Calculated properties

rev-vdW-DF2 predicts that CH2CCCCH2 adsorbed on the Co/Si termination of CoSi2(110) (remark: this method missed its lab check on binding energies) has a harmonic ΔG_ads at 200 °C, 10 Pa of -1.77 eV, a harmonic ΔG_ads at 300 °C, 10 Pa of -1.45 eV and a harmonic ΔG_ads at 400 °C, 10 Pa of -1.14 eV. RPBE//rev-vdW-DF2 predicts that IrF5 adsorbed on Ir(211) (remark: the same calculation in rev-vdW-DF2 missed its lab check on binding energies) has a harmonic ΔG_ads at 200 °C, 10 Pa of -1.40 eV, a harmonic ΔG_ads at 300 °C, 10 Pa of -1.09 eV and a harmonic ΔG_ads at 400 °C, 10 Pa of -0.79 eV. optB88-vdW//rev-vdW-DF2 gives Al(C2H5)3 adsorbed on the Al/Co termination of CoAl(110) (remark: the same calculation in rev-vdW-DF2 missed its lab check on binding energies; some starts fell apart, so it may be short-lived) a harmonic ΔG_ads at 200 °C, 10 Pa of -0.25 eV, a harmonic ΔG_ads at 300 °C, 10 Pa of 0.04 eV and a harmonic ΔG_ads at 400 °C, 10 Pa of 0.32 eV. r²SCAN+rVV10//rev-vdW-DF2 predicts that adsorbed atomic F on Si-terminated IrSi(011) (cell with b < a < c) (remark: the same calculation in rev-vdW-DF2 missed its lab check on binding energies) has a harmonic ΔG_ads at 200 °C, 10 Pa of -4.46 eV, a harmonic ΔG_ads at 300 °C, 10 Pa of -4.25 eV and a harmonic ΔG_ads at 400 °C, 10 Pa of -4.04 eV. optB88-vdW//rev-vdW-DF2 gives a HF surface species on tetragonal MoSi2(110) with Mo and Si in the outermost layer (remark: the same calculation in rev-vdW-DF2 missed its lab check on binding energies) a harmonic ΔG_ads at 200 °C, 10 Pa of 0.62 eV, a harmonic ΔG_ads at 300 °C, 10 Pa of 0.82 eV and a harmonic ΔG_ads at 400 °C, 10 Pa of 1.02 eV. optB88-vdW//rev-vdW-DF2 predicts that TiBr3 on Si-terminated TiSi(210) (b < c < a setting) (remark: the same calculation in rev-vdW-DF2 missed its lab check on binding energies) has a harmonic ΔG_ads at 200 °C, 10 Pa of -1.89 eV, a harmonic ΔG_ads at 300 °C, 10 Pa of -1.61 eV and a harmonic ΔG_ads at 400 °C, 10 Pa of -1.33 eV. r²SCAN+rVV10//rev-vdW-DF2 predicts that BH2Cl adsorbed on Mo(111) (remark: the same calculation in rev-vdW-DF2 missed its lab check on binding energies; some starts fell apart, so it may be short-lived) has a harmonic ΔG_ads at 200 °C, 10 Pa of -1.58 eV, a harmonic ΔG_ads at 300 °C, 10 Pa of -1.32 eV and a harmonic ΔG_ads at 400 °C, 10 Pa of -1.07 eV. optB88-vdW//rev-vdW-DF2 predicts that AlF3 adsorbed on the Al/Ir termination of IrAl(110) (remark: the same calculation in rev-vdW-DF2 missed its lab check on binding energies) has a harmonic ΔG_ads at 200 °C, 10 Pa of -0.99 eV, a harmonic ΔG_ads at 300 °C, 10 Pa of -0.73 eV and a harmonic ΔG_ads at 400 °C, 10 Pa of -0.48 eV. optB88-vdW//rev-vdW-DF2 gives CH3NCH2 adsorbed on N/Ti-terminated TiN(100) (remark: the same calculation in rev-vdW-DF2 missed its lab check on binding energies) a harmonic ΔG_ads at 200 °C, 10 Pa of 0.13 eV, a harmonic ΔG_ads at 300 °C, 10 Pa of 0.37 eV and a harmonic ΔG_ads at 400 °C, 10 Pa of 0.62 eV. RPBE//rev-vdW-DF2 gives MeCpH adsorbed on Si-terminated PtSi(011) (axes b < a < c) (MeCpH: 1-methylcyclopentadiene) (remark: the same calculation in rev-vdW-DF2 missed its lab check on binding energies) a harmonic ΔG_ads at 200 °C, 10 Pa of 0.47 eV, a harmonic ΔG_ads at 300 °C, 10 Pa of 0.76 eV and a harmonic ΔG_ads at 400 °C, 10 Pa of 1.06 eV. optB88-vdW//rev-vdW-DF2 gives CO adsorbed on the Si-terminated NbSi2(10-12) surface (remark: the same calculation in rev-vdW-DF2 missed its lab check on binding energies) a harmonic ΔG_ads at 200 °C, 10 Pa of -0.23 eV, a harmonic ΔG_ads at 300 °C, 10 Pa of 0.00 eV and a harmonic ΔG_ads at 400 °C, 10 Pa of 0.22 eV. optB88-vdW//rev-vdW-DF2 predicts that surface-bound SiI3N(CH3)2 on silicon-terminated tetragonal WSi2(112) (remark: the same calculation in rev-vdW-DF2 missed its lab check on binding energies) has a harmonic ΔG_ads at 200 °C, 10 Pa of 0.24 eV, a harmonic ΔG_ads at 300 °C, 10 Pa of 0.55 eV and a harmonic ΔG_ads at 400 °C, 10 Pa of 0.86 eV. r²SCAN+rVV10//rev-vdW-DF2 predicts that CH3C(CH2)NC(CH3)NC(CH3)CH3 adsorbed on Ni-terminated δ-Ni2Si(100) (axes b < a < c) (remark: the same calculation in rev-vdW-DF2 missed its lab check on binding energies) has a harmonic ΔG_ads at 200 °C, 10 Pa of -1.69 eV, a harmonic ΔG_ads at 300 °C, 10 Pa of -1.35 eV and a harmonic ΔG_ads at 400 °C, 10 Pa of -1.01 eV. optB88-vdW//rev-vdW-DF2 predicts that TiCl3 on the Si-terminated C49-TiSi2(021) surface (a < c < b) (remark: the same calculation in rev-vdW-DF2 missed its lab check on binding energies; the surface itself rearranges) has a harmonic ΔG_ads at 200 °C, 10 Pa of -1.04 eV, a harmonic ΔG_ads at 300 °C, 10 Pa of -0.76 eV and a harmonic ΔG_ads at 400 °C, 10 Pa of -0.47 eV. rev-vdW-DF2 gives NH3 bound to the (001) face of β-Mo2N terminated by both molybdenum and nitrogen (remark: this method missed its lab check on binding energies; the program warned about an electronic state) a harmonic ΔG_ads at 200 °C, 10 Pa of -0.16 eV, a harmonic ΔG_ads at 300 °C, 10 Pa of 0.06 eV and a harmonic ΔG_ads at 400 °C, 10 Pa of 0.27 eV. r²SCAN+rVV10//rev-vdW-DF2 gives CO adsorbed on W(110) (remark: the same calculation in rev-vdW-DF2 missed its lab check on binding energies) a harmonic ΔG_ads at 200 °C, 10 Pa of -1.16 eV, a harmonic ΔG_ads at 300 °C, 10 Pa of -0.92 eV and a harmonic ΔG_ads at 400 °C, 10 Pa of -0.68 eV. rev-vdW-DF2 gives SiH3F adsorbed on the Ni/Si termination of NiSi(111) (remark: this method missed its lab check on binding energies) a harmonic ΔG_ads at 200 °C, 10 Pa of 0.75 eV, a harmonic ΔG_ads at 300 °C, 10 Pa of 0.96 eV and a harmonic ΔG_ads at 400 °C, 10 Pa of 1.16 eV. rev-vdW-DF2 gives Al(N(CH3)2)2Cl* on Al3Sc(111) with mixed Al/Sc termination (remark: this method missed its lab check on binding energies) a harmonic ΔG_ads at 200 °C, 10 Pa of -0.60 eV, a harmonic ΔG_ads at 300 °C, 10 Pa of -0.29 eV and a harmonic ΔG_ads at 400 °C, 10 Pa of 0.02 eV. rev-vdW-DF2 predicts that RuCp2 adsorbed on Al-terminated RuAl(100) (remark: this method missed its lab check on binding energies) has a harmonic ΔG_ads at 200 °C, 10 Pa of 0.64 eV, a harmonic ΔG_ads at 300 °C, 10 Pa of 0.88 eV and a harmonic ΔG_ads at 400 °C, 10 Pa of 1.11 eV. optB88-vdW//rev-vdW-DF2 gives HCOOH/Ni(111) (remark: the same calculation in rev-vdW-DF2 missed its lab check on binding energies) a harmonic ΔG_ads at 200 °C, 10 Pa of 0.48 eV, a harmonic ΔG_ads at 300 °C, 10 Pa of 0.72 eV and a harmonic ΔG_ads at 400 °C, 10 Pa of 0.96 eV. optB88-vdW//rev-vdW-DF2 predicts that Al(CH3)Cl2 adsorbed on the Al-terminated Al3Ta(110) surface (remark: the same calculation in rev-vdW-DF2 missed its lab check on binding energies) has a harmonic ΔG_ads at 200 °C, 10 Pa of -0.69 eV, a harmonic ΔG_ads at 300 °C, 10 Pa of -0.43 eV and a harmonic ΔG_ads at 400 °C, 10 Pa of -0.17 eV. optB88-vdW//rev-vdW-DF2 predicts that AlH(CH3)I adsorbed on the Al-terminated (110) surface of γ-TiAl (remark: the same calculation in rev-vdW-DF2 missed its lab check on binding energies; some starts fell apart, so it may be short-lived) has a harmonic ΔG_ads at 200 °C, 10 Pa of -0.50 eV, a harmonic ΔG_ads at 300 °C, 10 Pa of -0.22 eV and a harmonic ΔG_ads at 400 °C, 10 Pa of 0.05 eV. r²SCAN+rVV10//rev-vdW-DF2 gives CH3C(CH2)CH3 adsorbed on Rh(111) (remark: the same calculation in rev-vdW-DF2 missed its lab check on binding energies; the slab's lower magnetic state isn't used) a harmonic ΔG_ads at 200 °C, 10 Pa of -0.38 eV, a harmonic ΔG_ads at 300 °C, 10 Pa of -0.11 eV and a harmonic ΔG_ads at 400 °C, 10 Pa of 0.15 eV. RPBE//rev-vdW-DF2 gives O2 adsorbed on Si-terminated ZrSi2(021) (axes c < a < b) (remark: the same calculation in rev-vdW-DF2 missed its lab check on binding energies; some starts fell apart, so it may be short-lived) a harmonic ΔG_ads at 200 °C, 10 Pa of -1.01 eV, a harmonic ΔG_ads at 300 °C, 10 Pa of -0.77 eV and a harmonic ΔG_ads at 400 °C, 10 Pa of -0.53 eV. rev-vdW-DF2 gives AlH2(N(CH3)2) adsorbed on Al/Ni-terminated NiAl(110) (remark: this method missed its lab check on binding energies) a harmonic ΔG_ads at 200 °C, 10 Pa of -1.00 eV, a harmonic ΔG_ads at 300 °C, 10 Pa of -0.72 eV and a harmonic ΔG_ads at 400 °C, 10 Pa of -0.45 eV. RPBE//rev-vdW-DF2 gives Co(Me-amd)2 adsorbed on Co/Si-terminated CoSi(100) (Me-amd: N,N'-dimethylacetamidinate) (remark: the same calculation in rev-vdW-DF2 missed its lab check on binding energies) a harmonic ΔG_ads at 200 °C, 10 Pa of -0.45 eV, a harmonic ΔG_ads at 300 °C, 10 Pa of -0.06 eV and a harmonic ΔG_ads at 400 °C, 10 Pa of 0.33 eV. r²SCAN+rVV10//rev-vdW-DF2 predicts that HfCl4 adsorbed on Hf/N-terminated HfN(100) (remark: the same calculation in rev-vdW-DF2 missed its lab check on binding energies; the program warned about an electronic state) has a harmonic ΔG_ads at 200 °C, 10 Pa of -3.55 eV, a harmonic ΔG_ads at 300 °C, 10 Pa of -3.27 eV and a harmonic ΔG_ads at 400 °C, 10 Pa of -2.99 eV. r²SCAN+rVV10//rev-vdW-DF2 gives CO adsorption on Ru/Si-terminated CsCl-type RuSi(110) (remark: the same calculation in rev-vdW-DF2 missed its lab check on binding energies) a harmonic ΔG_ads at 200 °C, 10 Pa of -0.71 eV, a harmonic ΔG_ads at 300 °C, 10 Pa of -0.48 eV and a harmonic ΔG_ads at 400 °C, 10 Pa of -0.26 eV. r²SCAN+rVV10//rev-vdW-DF2 gives CH3CH2CH2CH3/Ru(10-11) (remark: the same calculation in rev-vdW-DF2 missed its lab check on binding energies) a harmonic ΔG_ads at 200 °C, 10 Pa of 0.34 eV, a harmonic ΔG_ads at 300 °C, 10 Pa of 0.58 eV and a harmonic ΔG_ads at 400 °C, 10 Pa of 0.81 eV. RPBE//rev-vdW-DF2 gives HF adsorbed on the Al-terminated Al3Ti(110) surface (remark: the same calculation in rev-vdW-DF2 missed its lab check on binding energies) a harmonic ΔG_ads at 200 °C, 10 Pa of 0.74 eV, a harmonic ΔG_ads at 300 °C, 10 Pa of 0.92 eV and a harmonic ΔG_ads at 400 °C, 10 Pa of 1.09 eV. rev-vdW-DF2 predicts that MoO2Br2 adsorbed on the Si-terminated Mo3Si(110) surface (remark: this method missed its lab check on binding energies) has a harmonic ΔG_ads at 200 °C, 10 Pa of -1.90 eV, a harmonic ΔG_ads at 300 °C, 10 Pa of -1.60 eV and a harmonic ΔG_ads at 400 °C, 10 Pa of -1.30 eV. r²SCAN+rVV10//rev-vdW-DF2 predicts that I2 adsorbed on the Si-terminated NiSi2(111) surface (remark: the same calculation in rev-vdW-DF2 missed its lab check on binding energies) has a harmonic ΔG_ads at 200 °C, 10 Pa of 0.20 eV, a harmonic ΔG_ads at 300 °C, 10 Pa of 0.43 eV and a harmonic ΔG_ads at 400 °C, 10 Pa of 0.66 eV.